Ge–Ge bond oxidation in Ge(GeH3)3-GeH3 (a germanium cluster model) by H2SO5 in aqueous solution, one-step oxidation mechanism, with 3 additional explicit waters, etchant as a preformed complex at 1 M; r2SCAN-D4/SMD//B3LYP-D4 (remark: this method missed its lab check; another saddle is lower in this method; ωB97M-V's barriers for Ge and SiGe are far above those from measured etch rates); ΔG‡(25 °C, largest rise from reactants or any earlier minimum) 95.8 kJ mol⁻¹; common logarithm of the transition-state theory (TST) rate per bond per second with 1 molar pre-associated etchant at 25 °C -4.0
neutral aqueous hydrolysis of Ge(SiH3)(OH)2–SiH3 (a cluster mimicking SiGe) at the Ge–Si bond, +4 explicit H2O, pure H2O, direct, no adduct, not the lowest path found; r2SCAN-D4/SMD//B3LYP-D4 (remark: this method missed its lab check; ωB97M-V's barriers for Ge and SiGe are far above those from measured etch rates); ΔG‡(25 °C, largest rise from reactants or any earlier minimum) 140.1 kJ mol⁻¹
aqueous cleavage of the Si-O bond of SiF-O at a bridgehead of the cage Si(OSiH2O)3SiH (a cluster model of SiO2) by HF2⁻, 3 additional explicit water molecules, 1 M etchant, associative mechanism; LC-ωPBE-D3(BJ)/SMD//B3LYP-D4 (remark: this method missed its lab check); ΔG‡(25 °C, largest rise from reactants or any earlier minimum) 51.7 kJ mol⁻¹; lg(k/s⁻¹) per bond from Eyring theory at 25 °C and c(etchant) = 1 mol/L 3.7
Si–N bond cleavage in SiF3-N(CH3)2 (a cluster model of SiCN) by HF together with H3O⁺ in aqueous solution, 3 additional explicit water molecules, 1 M preassociated etchant, associative pathway; r2SCAN-D4/SMD//B3LYP-D4 (remark: this method missed its lab check; ωB97M-V's Si-N barriers are far below those from measured etch rates); ΔG‡(25 °C, largest rise from reactants or any earlier minimum) 70.8 kJ mol⁻¹; common logarithm of the transition-state theory (TST) rate per bond per second with 1 molar pre-associated etchant at 25 °C 0.4
Y-O bond breaking by HF2⁻(aq) in Y2O3 modeled as an Y(OH)2(H2O)-OY(OH)2(H2O) cluster, 3 added explicit waters, c(etchant) = 1 mol/L, via initial addition of the new group to the metal; PBE0-D3(BJ)/SMD//B3LYP-D4 (remark: this method missed its lab check; the metal has fewer neighbors than in many solids, so may react far more easily than its film; the metal may hold too few waters; ωB97M-V's barriers on metals are below measured ones; forms with a further bridge, which can be much lower, were left out); ΔG‡(25 °C, largest rise from reactants or any earlier minimum) 30.6 kJ mol⁻¹; lg(k/s⁻¹) per bond from Eyring theory at 25 °C and c(etchant) = 1 mol/L 7.4
OH⁻-induced splitting of the Si–N bond of the water-solvated silicon nitride cluster Si(OH)3-NHSiH3, 4 additional explicit water molecules, 1 M etchant, associative mechanism; ωB97M-V/SMD//B3LYP-D4 (remark: this method missed its lab check; ωB97M-V's Si-N barriers are far below those from measured etch rates); ΔG‡(25 °C, largest rise from reactants or any earlier minimum) 61.5 kJ mol⁻¹; lg(k/s⁻¹) per bond from Eyring theory at 25 °C and c(etchant) = 1 mol/L 2.0; base-10 logarithm of the second-order rate constant per bond in L/(mol·s) from the Eyring equation at 25 °C and infinite dilution 5.3
oxidation of the Si–H bond in the silicon cluster model Si(SiH3)F2–H by ClO⁻ in aqueous solution, with 3 more explicit water molecules and 1 mol dm⁻³ etchant, oxidation in more than one step, not the most favourable route found; DLPNO-CCSD(T)/CBS//B3LYP-D4 plus ωB97M-V/SMD solvation (remark: this method missed its lab check; rough, as a constrained structure stands in for a saddle; only the oxidant's O transfer was searched, and its Cl transfer may be much faster); ΔG‡(25 °C, largest rise from reactants or any earlier minimum) 45.9 kJ mol⁻¹
the aqueous oxidation of the Si-Si bond of Si(OH)2-Si on an edge of a ten-atom cage cut from silicon and capped with H, as on a (100) face (a cluster model of silicon) by H2O2 with F⁻, 3 further explicit waters, etchant at 1 mol/L, its parts already together, an alternative to the lowest path found, multistep oxidation; PBE0-D3(BJ)/SMD//B3LYP-D4 (remark: this method missed its lab check); ΔG‡(25 °C, largest rise from reactants or any earlier minimum) 63.2 kJ mol⁻¹
HF-mediated Si–N bond cleavage in the Si(NH2)3-NH2 cluster model of SiN_x in water, no explicit water beyond the model, etchant concentration 1 mol·L⁻¹, associative mechanism; ωB97M-V/SMD//B3LYP-D4 (remark: this method missed its lab check; ωB97M-V's Si-N barriers are far below those from measured etch rates); ΔG‡(25 °C, largest rise from reactants or any earlier minimum) 32.2 kJ mol⁻¹; lg(k/s⁻¹) per bond from Eyring theory at 25 °C and c(etchant) = 1 mol/L 7.2
the aqueous cleavage of the Si-N bond of SiF3-NHCH3 (a cluster model of SiCN) by acid hydrolysis with H3O⁺, 3 further explicit waters, etchant at 1 mol/L, associative path; DLPNO-CCSD(T)/CBS//B3LYP-D4 plus ωB97M-V/SMD solvation (remark: this method missed its lab check; probably too high, as the hydronium must stay beside the bond; ωB97M-V's Si-N barriers are far below those from measured etch rates); activation free energy at 25 °C (largest rise from the reactants or any earlier minimum, on or off the pathway) 64.2 kJ mol⁻¹; lg(k/s⁻¹) per bond from Eyring theory at 25 °C and c(etchant) = 1 mol/L 1.5
aqueous cleavage of the Si-O bond of Si(OH)3-OAs(OH)2 (a cluster model of arsenic-doped oxide) by water (helped by NH3), 3 additional explicit water molecules, 1 M etchant, associative mechanism; ωB97M-V/C-PCM//B3LYP-D4 (remark: this method missed its lab check); ΔG‡(25 °C, largest rise from reactants or any earlier minimum) 53.7 kJ mol⁻¹; lg(k/s⁻¹) per bond from Eyring theory at 25 °C and c(etchant) = 1 mol/L 3.4
B-O bond-breaking step in the acid hydrolysis of borosilicate glass by aqueous H3O⁺ (cluster model B(OH)2-OSi(OH)3), 4 additional explicit waters, etchant concentration 1 mol/L, associative mechanism, alternative to the lowest-energy path located; r2SCAN-D4/SMD//B3LYP-D4 (remark: this method missed its lab check; probably too high, as the hydronium must stay beside the bond); ΔG‡(25 °C, largest rise from reactants or any earlier minimum) 59.5 kJ mol⁻¹